Calculated properties

At the harmonic transition-state theory on r²SCAN+rVV10//rev-vdW-DF2 level, the reaction Rh(acac)(CO)2* → Rh(acac)(CO)* + CO* on Rh(211) precovered with 11.2 H per nm² (1.78 nm² cell, acac: acetylacetonate) (remark: the same calculation in rev-vdW-DF2 missed its lab check on clean surfaces' barriers; the slab's lower magnetic state isn't used; may be too fast, as any rise to the separated fragments isn't counted) shows a log10 of the forward rate constant in s⁻¹ (200 °C) of 11.8, a log10 of the forward rate constant in s⁻¹ (300 °C) of 12.0, a log10 of the forward rate constant in s⁻¹ (400 °C) of 12.1 and a log10 of the reaction probability per collision from the gas (300 °C, if the layer doesn't block it) of 0.0.
At the harmonic transition-state theory on optB88-vdW//rev-vdW-DF2 level, the reaction NH3* → NH2* + H* on Ru(10-15) precovered with 2.2 TMM per nm² (1.35 nm² cell, tmm: trimethylenemethane) (remark: the same calculation in rev-vdW-DF2 missed its lab check on clean surfaces' barriers; the layer rearranges into a lower form than its reference; the layer has a lower arrangement that the search missed; counts from the reactant's rearranged layer; the top may be too high, as its layer is in a higher form than the reactant's; the search may have missed a lower arrangement of the layer) shows a log10 of the forward rate constant in s⁻¹ (200 °C) of 4.8, a log10 of the forward rate constant in s⁻¹ (300 °C) of 6.2 and a log10 of the forward rate constant in s⁻¹ (400 °C) of 7.2.
According to harmonic transition-state theory on rev-vdW-DF2, the reaction AlCpI2* → AlCpI* + I* on Al/Cu-terminated θ-CuAl2(101) (remark: this method missed its lab check on barriers) has a log10 of the forward rate constant in s⁻¹ (200 °C) of 12.5, a log10 of the forward rate constant in s⁻¹ (300 °C) of 12.5, a log10 of the forward rate constant in s⁻¹ (400 °C) of 12.5 and a log10 of the reaction probability per collision from the gas (300 °C) of 0.0.
At the harmonic transition-state theory on rev-vdW-DF2 level, the reaction TaH3(NH3)Cp2* → TaH2(NH3)Cp2* + H* on N-terminated ε-TaN(10-11) (remark: this method missed its lab check on barriers; an adsorbate's ring lies on the surface, and has nearly left its metal; a lower path, on which other bonds change too, may exist) shows a log10 of the forward rate constant in s⁻¹ (200 °C) of 9.1, a log10 of the forward rate constant in s⁻¹ (300 °C) of 9.8, a log10 of the forward rate constant in s⁻¹ (400 °C) of 10.3 and a log10 of the backward rate constant in s⁻¹ (300 °C, per site at unit coverages) of -3.3.